DFT results

- B4 Ba2 Co1 Ir2 Rh1 [C222]: r2SCAN mean nearest-neighbour (NN) distance of cobalt for a coordination number of 4 2.023 angstrom
- Ca2Fe3CoSi2P2 [C2]: r2SCAN mean nearest-neighbour (NN) distance of cobalt for a coordination number of 4 2.229 angstrom, mean nearest-neighbour (NN) distance of iron for a coordination number of 4 2.212 angstrom
- La<sub>2</sub>Mn<sub>3</sub>CoGe<sub>4</sub> (lanthanum manganese cobalt germanide) [No. 21]: r2SCAN mean nearest-neighbour (NN) distance of cobalt for a coordination number of 4 2.492 angstrom
- Ca<sub>2</sub>FeCo<sub>3</sub>Si<sub>4</sub> (calcium iron cobalt silicide) [No. 21]: r2SCAN mean nearest-neighbour (NN) distance of cobalt for a coordination number of 4 2.250 angstrom